Computed values

LaAg2In3 [C2/m] was studied in r2SCAN meta-GGA, where its PDOS(EF) of lanthanum 5d orbitals per eV per atom of La equals 0.81, its PDOS(EF) of lanthanum 4f orbitals per eV per atom of La equals 0.10, its PDOS(EF) of silver 4d orbitals per eV per atom of Ag equals 0.048, its PDOS(EF) of indium 5s orbitals per eV per atom of In equals 0.049 and its PDOS(EF) of indium 5p orbitals per eV per atom of In equals 0.34.
Within r2SCAN+rVV10, K2CoS2 [Ibam] is found to have a mean atoms-in-molecules (AIM) basin volume for K of 21.8 Å³, a mean atoms-in-molecules (AIM) basin volume for Co of 12.3 Å³ and a mean atoms-in-molecules (AIM) basin volume for S of 34.8 Å³.
YAg3 [Pm-3n] was studied in r2SCAN meta-GGA (remark: elastically unstable), where its 11 component of the elastic stiffness tensor in Voigt notation equals 179 GPa, its 12 component of the elastic stiffness tensor in Voigt notation equals 45.3 GPa and its 44 component of the elastic stiffness tensor in Voigt notation equals -14.2 GPa.
CaEu(OH)2Cl2 [P3m1] was studied in r2SCAN meta-GGA, where its hydrogen 1s occupation number per atom equals 0.3, its occupied H 1s band center relative to the valence band maximum equals -9.12 eV, its chlorine 3p occupation number per atom equals 5.6 and its occupied Cl 3p band center relative to the valence band maximum equals -5.98 eV.